With DFT-r2SCAN, we obtain for a neutral Ga-on-Sn antisite (4-fold site) in tetragonal Sr$_2$Cu$_4$GaSn$_3$ [P$\bar{4}$m2, #115] (supercell of 30 atoms) an average outward relaxation of the first-neighbor shell around the defect of -0.109 Å and a largest host-atom relaxation distance of 0.111 Å.
Calculations on a neutral Ru-on-Sc antisite in cubic ScZrRu$_2$ [Fm$\bar{3}$m, #225] (supercell of 32 atoms) with DFT-r2SCAN (remark: doubtful: the average over energy may be far from the value at the Fermi level itself, and can even change the other way) yield an electronic DOS in a window of about ±0.4 eV centered on the Fermi energy of 0.461 states/eV per atom.
Calculations on a neutral Se-on-S antisite (site 4 of 5) in monoclinic CdZn$_5$S$_5$Se [Cm, #8] (relative to the pure elements, supercell of 36 atoms) with DFT-PBEsol yield an E$_{form}$ of 0.27 eV.
With DFT-HSE06, we obtain for the (001) surface plane of orthorhombic YNi$_2$Zn [Pmma, #51] (19.6 Å thick) (remark: doubtful: it includes the strain energy of another functional's geometry) a specific surface energy of 0.90 J m⁻².
With DFT-HSE06, we obtain for the (11$\bar{2}$0) surface plane of trigonal CoSb$_2$O$_6$ [P$\bar{3}$1m, #162] (10.4 Å thick) (remark: not the ground state) a largest single-site spin moment (m$_{max}$) of 2.766 Bohr magnetons.
Calculations on orthorhombic Au$_{13}$Cu$_3$ [Amm2, #38] with HISS yield an electronic DOS in a window of about ±0.4 eV centered on the Fermi energy of 0.207 states/eV per atom.
Calculations on orthorhombic NiAu$_5$Cu$_6$ [Cmmm, #65] with DFT-PBEsol yield an electronic DOS in a window of about ±0.4 eV centered on the Fermi energy of 0.335 states/eV per atom.
With DFT-PBEsol, we obtain for a (001)-cut slab of MgIn$_8$ (with a thickness of about 10 Å) a workfunction of 3.95 eV.
Calculations on Pt6Ag2Zn [Fmmm] with r2SCAN+SOC yield an electronic DOS in a window of about ±0.4 eV centered on the Fermi energy of 0.761 states/eV per atom.
With DFT-HSE06, we obtain for an Au-for-Zn substitution in tetragonal Sc$_4$ZrZn [P4/mmm, #123] (1 in every 4 substituted) an electronic DOS in a window of about ±0.4 eV centered on the Fermi energy of 0.865 states/eV per atom.
Calculations on rhombohedral Ti$_2$Zr$_2$MoC$_5$ [R3m, #160] with DFT-HSE06 yield an electronic DOS in a window of about ±0.4 eV centered on the Fermi energy of 0.182 states/eV per atom.
Calculations on trigonal Mg$_2$Al$_2$Se$_5$ [P$\bar{3}$m1, #164] with HSE12s yield a theoretical minimum direct band gap of 2.265 eV.
Calculations on monoclinic Cs$_2$TlH$_3$F$_6$ [C2/m, #12] with WC (remark: doubtful) yield an effective mass of electrons of 1.79 m_e.
With DFT-HSE06, we obtain for InAl3PAs3 [P3m1] a unit-cell parameter a of 4.042 Å, a c of 13.33 Å, a density of 3.975 g/cc, an avg. NN distance r$_{NN}$ of 2.468 Å and a smallest interatomic separation of 2.439 Å.
Calculations on the (100) surface plane of orthorhombic CaCuAl [Pnma, #62] (3.5 Å thick) with r2SCAN+D3(BJ)-ATM (remark: doubtful) yield an electronic DOS in a window of about ±0.2 eV centered on the Fermi energy of 0.526 states/eV per atom.
With DFT-r2SCAN, we obtain for monoclinic CsK$_3$Mg$_2$Pb$_2$ [Pm, #6] a unit-cell parameter a of 7.105 Å, a b of 6.631 Å, a c of 7.438 Å and a cell angle beta (conventional cell) of 104.1 °.